Task: estimate the RPBE + Boltzmann transport with electron-phonon scattering result for B32 LiGa (remark: the same calculation in r2SCAN missed its lab check on Hall coefficients for a constant mean free path).
Answer: normal Hall coefficient at 295 K (low field, negative for n-type conduction) 11.5 ×10⁻¹⁰ m³/C and μ_Hall (T = 295 K, e-ph scattering only) 33 cm2/V·s

Q: What does harmonic transition-state theory on r2SCAN+rVV10//rev-vdW-DF2 give for the reaction MoH2Cp2* → MoH2(Cp)* + (Cp)* on Mo(110) precovered with 4.6 H per nm² (slab cell with a surface area of 1.75 nm²) (remark: the same calculation in rev-vdW-DF2 missed its lab check on clean surfaces' barriers; may be too fast, as any rise to the separated fragments isn't counted)?
A: The log10 of the forward rate constant in s⁻¹ at 200 °C is 9.4, the log10 of the forward rate constant in s⁻¹ at 300 °C is 10.1, the log10 of the forward rate constant in s⁻¹ at 400 °C is 10.5 and the log10 of the reactive sticking probability at 300 °C, assuming no blocking by the layer is 0.0.

Task: estimate the DD-PBE0 on HSE06 geometries result for interstitial Fe in α-Al2O3 (R-3c) (charge +3, spin 1/2, about Ci symmetry, nucleus: Al with 6 O at 1.80 to 2.10 Å, 2.85 Å from the atom with the most spin, mean of 2 alike, the higher in isotropic coupling's size of 2 such).
Answer: ²⁷Al C_Q -3.08 MHz and Voronoi atomic spin population ρ 0.002 electrons

Q: What does rev-vdW-DF2//r2SCAN+rVV10 give for the reaction HfCpCl3 → Hf(C5H5)Cl2* + Cl* (HfCpCl3 = trichloro(cyclopentadienyl)hafnium) on clean Cu(111) (in-plane cell area 0.88 nm²) (remark: r2SCAN+rVV10 missed its lab check on barriers)?
A: The barrier height measured from the adsorbed state is 0.09 eV and the apparent activation energy relative to the separated reactants is -0.57 eV.

Q: What does PBEsol give for Al–vacancy pair on the Sc sublattice in ScAl (Pm-3m, No. 221) (remark: not checked against measurements)?
A: The pairing energy (energy released on pairing) for Sc vacancy and Al on Sc's site is 0.24 eV.

Q: What does r2SCAN+rVV10 give for the band of the symmetric Hf-Cl stretch of Cl bonded to Hf (one mode per cell) at the reacting site after the step Ge-H* + HfCl4 → Ge-HfCl3* + HCl on hydrogen-terminated germanium (111) with one hydrogen atom on every surface atom (1.2 nm² per periodic cell) (remark: the product may have lower forms)?
A: The ω_harm is 385 cm^-1.

Q: What does ωB97X-D3(BJ) give for gaseous Hf(CF3)Cl3 (name: trichloro(trifluoromethyl)hafnium)?
A: The Hf-C internuclear distance is 2.278 Å, the centre-to-ligand Hf–Cl distance is 2.309 Å, the smallest carbon–hafnium–chlorine angle is 105 degrees, the ∠(C–Hf–Cl)_max is 106 degrees and the Cl–Hf–Cl angle is 113 degrees.

Q: What does HSE06 on r2SCAN geometries give for a Zn atom (bonded to 5 O; 2.76 Å from the defect) at interstitial H (charge +1; as a hydroxyl; nearest metals Ga at 2.4 Å, In at 2.5 Å, Zn at 2.8 Å, Ga at 2.9 Å and In at 3.4 Å) in amorphous In-Ga-Zn-O (In:Ga:Zn = 2:2:1) (remark: such values missed their lab check; a learned potential made the glass)?
A: The ⁶⁷Zn C_Q is -22.1 MHz.